Computed values

Within SCAN, IrSn [Cmcm] is found to have a D(E) averaged from about 0.4 eV below to about 0.4 eV above E<sub>F</sub> of 0.421 states/eV per atom.
Cr1 N4 Nb1 Ti2 [#8] (moments aligned in the same direction) was studied in BLYP, where its D(E) averaged from about 0.4 eV below to about 0.4 eV above E<sub>F</sub> equals 0.439 states/eV per atom, its spin polarization near E<sub>F</sub> equals -2.70 % and its maximum atom-resolved spin moment equals 2.106 μB.
Hf1 P4 Zr3 [#187] (20% unlike-species pairs, P-6m2 ordering) was studied in GGA-PBEsol, where its D(E) averaged from about 0.4 eV below to about 0.4 eV above E<sub>F</sub> equals 0.291 states/eV per atom and its relative energy E<sub>rel</sub> (reference: P-3m1 ordering) equals -0.855 meV per atom.
Zr4ZnCdS [P-1] was studied in HSE, where its D(E) averaged from about 0.4 eV below to about 0.4 eV above E<sub>F</sub> equals 0.624 states/eV per atom.